Simulation summary

Task: estimate the HSE06 on r2SCAN geometries result for an O atom (bonded to 2 In and 2 Zn at 1.95 to 2.59 Å) in non-crystalline In–Ga–Zn oxide with [In]:[Ga]:[Zn] = 1:3:2 (defect-free, quenched sample 6) (remark: such values missed their lab check; a learned potential made the glass).
Answer: ¹⁷O QCC (C_Q) 4.25 MHz

Q: What does RPBE give for interstitial Br (Br_i) diffusion in Ni in Fm-3m, #225 (ferromagnetic, at the highest saddle for diffusion in three dimensions, Br next to 4 Ni) (remark: rough, from a coarse k-mesh)?
A: The relaxation volume is 29.7 Å³.

Task: estimate the r2SCAN+rVV10//rev-vdW-DF2 result for the reaction Ni(EtCp)2(g) + 2/3 Si3H8(g) → NiSi2(s) + 2 cyclo[C(CHCH3)CHCHCHCH](g) + 11/3 H2(g) (remark: this method missed its lab check, putting depositions too far uphill).
Answer: electronic energy change of the reaction, ΔE 0.51 eV, ΔrG at 200 °C, pi = 1 bar for every gas -2.16 eV, ΔrG at 300 °C, pi = 1 bar for every gas -2.63 eV and ΔrG at 400 °C, pi = 1 bar for every gas -3.10 eV

Q: What does RPBE//rev-vdW-DF2 give for the reaction Ni(acac)2* → Ni(acac)* + acac* on Al/Ni-terminated NiAl(110) precovered with 21.9 Ni per nm² (1.64 nm² cell, acac: acetylacetonate) (remark: may include the slab's own magnetism; only an estimate, as no saddle converged)?
A: The transition-state level on the energy profile, with the gas-phase reactant as zero is 0.10 eV.

Q: What does DD-PBE0 give for hydrogen interstitial defect in a-In-W-O, In/W = 5/1 (165-atom sample no. 1) (remark: a learned potential made the glass; not checked against measurements)?
A: The charge transition level ε(+1/-1) below the CBM using the lowest-energy site of each charge state (-1 state restricted to the hydride) is -0.34 eV and the EC − ε(+1/-1) with each charge state at its lowest-energy site is 0.13 eV.

Task: estimate the DD-PBE0 on HSE06 geometries result for F on O's site next to W on Hf's site in HfZrO4 in Pc (polar orthorhombic phase, Hf and Zr in alternate (001) planes, charge +1, spin 1, on the O site with 2 Hf and 1 Zr at a mean 2.11 Å, about C1 symmetry, nucleus: Hf with 7 O at 2.03 to 2.24 Å, 3.42 Å from the atom with the most spin) (remark: hardly checked against measurements for such a metal; the isotropic part lacks core polarization).
Answer: ¹⁷⁷Hf isotropic hyperfine parameter a_iso 9.49 MHz and ¹⁷⁷Hf anisotropic hyperfine parameter b (A∥ = a + 2b) 0.45 MHz

Q: What does r2SCAN give for Si on C's site next to a vacancy of C in 4H-SiC in P63mc (4H polytype, charge -1, C1 symmetry, local vibrational mode: the 2nd highest of 2, in a phonon gap) (remark: its lab check passed, but had no case like this)?
A: The harmonic frequency ω is 652 1/cm.

Task: estimate the r2SCAN+rVV10 result for the etch step (*O)2SiF2 + F(g) → (*O)SiF3 + *O• (F• breaking the Si-O back bond, from the Si side) on α-quartz SiO2(0001) with 9.7 F per nm² (1.44 nm² cell).
Answer: r(Si-F) at the TS, bond formed 1.90 Å, Si-O separation at the saddle point (bond broken in the reaction) 1.66 Å and lower bound on the imaginary-mode wavenumber of the transition state 232 1/cm

Task: estimate the LDA result for non-centrosymmetric orthorhombic Pca21 ZrO2 with S on 6.25% of the anion positions (stress-free, Zr32O60S4 cell, uniform polarization reversal through the tetragonal structure) (remark: the same calculation in r2SCAN+rVV10 missed its lab check; the tetragonal structure is distorted; real films switch at far lower fields).
Answer: forward-switching intrinsic Ec, from the steepest gradient of the energy–polarization path 20.2 MV/cm and backward intrinsic coercive field (maximum-slope estimate from the switching path) 21.6 MV/cm

Task: estimate the r2SCAN result for an O atom (bonded to 4 In; 2.94 Å from the defect) at an O vacancy (charge 0; the missing O was bonded to 3 In; nearest metals In at 1.6 Å, In at 2.0 Å, In at 2.4 Å, Zn at 3.1 Å and In at 3.5 Å) in amorphous In-Zn oxide (In:Zn = 2:1) (remark: such values missed their lab check; a learned potential made the glass).
Answer: ¹⁷O QCC (C_Q) 2.13 MHz and asymmetry ηQ of the quadrupole coupling tensor 0.23

Q: What does rev-vdW-DF2//r2SCAN+rVV10 give for the reaction H2(g) + CH3* → H* + CH4(g) (exchange with a surface group; the molecule's H atom bonds to the surface group's C atom, and the rest of the molecule stays on the surface) at a surface In atom on otherwise unpassivated InP(110) surface (a neighbouring P bears H, 1.47 nm² cell) (remark: not checked against measurements)?
A: The pre-reaction adsorption energy, negative when bound is -0.07 eV, the reaction energy from separated reactants to separated products is -0.08 eV, the E_rxn with the gaseous product still adsorbed, relative to the separated reactants is -0.26 eV and the desorption energy of the gas-phase product is 0.18 eV.

Q: What does optB88-vdW//rev-vdW-DF2 give for the reaction cyclo[C(CH2)CHCHCHCH]* → cyclo[C(CH)CHCHCHCH]* + H* on Rh(100) (remark: not checked against measurements)?
A: The ΔE_rxn (species adsorbed separately) is 0.39 eV.